## Be2 Cd3 S1 Se4 in No. 119
PBEsol results
remark: without LO-TO splitting
highest phonon wavenumber at q = 0 (without LO–TO splitting): 502 1/cm

## C14H18Cu2Cl4N2 in No. 12
SevenNet-l3i5+D3(BJ) (machine-learned potential) results
remark: doubtful: it relaxed to a cell whose proportions differ from the given one's by over 8%; without LO-TO splitting
highest phonon wavenumber at q = 0 (without LO–TO splitting): 3156 1/cm

## Mg3BN3 in P4/mmm
WC results
remark: without LO-TO splitting
highest phonon wavenumber at q = 0 (without LO–TO splitting): 1736 1/cm

## Br4 C1 N2 S3 in No. 33
rVV10 results
remark: without LO-TO splitting
highest phonon wavenumber at q = 0 (without LO–TO splitting): 1292 1/cm

## Au1 Li1 Mn1 in No. 107
PBEsol results
remark: without LO-TO splitting
highest phonon wavenumber at q = 0 (without LO–TO splitting): 425 1/cm

## Ge2 O6 Sr1 Zn1 in No. 148
r2SCAN+D3(BJ)-ATM results
remark: without LO-TO splitting
highest phonon wavenumber at q = 0 (without LO–TO splitting): 665 1/cm

## Ba3 O3 S4 Ti2 in No. 173
CHGNet 0.3.0 (machine-learned potential) results
remark: without LO-TO splitting
highest phonon wavenumber at q = 0 (without LO–TO splitting): 704 1/cm

## ordered Al0.75Ga0.25N in No. 156
PBEsol results
remark: without LO-TO splitting
highest phonon wavenumber at q = 0 (without LO–TO splitting): 806 1/cm